Calculated properties

4H-ZnS (P63mc), Ti_Zn (site 2 of 2), substituted fraction x = 1/16 by PBEsol+DMFT → largest lasting moment of a d shell in the paramagnet 1.905 μB, largest instantaneous moment of a d shell 2.089 μB
orthorhombic BaPdNiO4 (Imma) by PBEsol+DMFT → largest lasting moment of a d shell in the paramagnet 1.870 μB, largest instantaneous moment of a d shell 1.911 μB
tetragonal FePtPdNi (I-4m2), Pt_Pd⁰, 32-site supercell by PBEsol+DMFT → largest lasting moment of a d shell in the paramagnet 2.842 μB, largest instantaneous moment of a d shell 2.992 μB
orthorhombic CuFeCoGe2 (Pmma) by PBEsol+DMFT → largest lasting moment of a d shell in the paramagnet 0.481 μB, largest instantaneous moment of a d shell 1.767 μB, mass enhancement of the quasiparticles 1.507
Zr2RuPd (P4/mmm) by PBEsol+DMFT → largest lasting moment of a d shell in the paramagnet 0.026 μB, largest instantaneous moment of a d shell 1.479 μB
monoclinic Fe2TiO5 (C2/c) by PBEsol+DMFT → largest lasting moment of a d shell in the paramagnet 4.665 μB, largest instantaneous moment of a d shell 4.698 μB
Cu2NiSnO4 (P2/m), neutral Ni vacancy, 32-atom cell by PBEsol+DMFT → largest lasting moment of a d shell in the paramagnet 1.871 μB, largest instantaneous moment of a d shell 1.907 μB
(11-20) trigonal Ni7Cu2 surface (P-31m), 4.3 Å thick film by PBEsol+DMFT → largest lasting moment of a d shell in the paramagnet 0.723 μB, largest instantaneous moment of a d shell 1.030 μB, mass enhancement of the quasiparticles 4.027
CoRh2Se4 (Fd-3m) by PBEsol+DMFT → largest lasting moment of a d shell in the paramagnet 0.574 μB, largest instantaneous moment of a d shell 1.577 μB, mass enhancement of the quasiparticles 1.473
orthorhombic Ti3VS8 (Immm) by PBEsol+DMFT → largest lasting moment of a d shell in the paramagnet 0.833 μB, largest instantaneous moment of a d shell 1.921 μB, mass enhancement of the quasiparticles 1.528
orthorhombic Ta2NbVN4 (Pmm2), O_N (next to 1 Nb, 3 Ta and 2 V), substituted fraction x = 1/16 by PBEsol+DMFT → largest lasting moment of a d shell in the paramagnet 0.113 μB, largest instantaneous moment of a d shell 1.692 μB
brucite-type H2CoO2, two-dimensional crystal, layer count 2 by PBEsol+DMFT → largest lasting moment of a d shell in the paramagnet 2.874 μB, largest instantaneous moment of a d shell 2.896 μB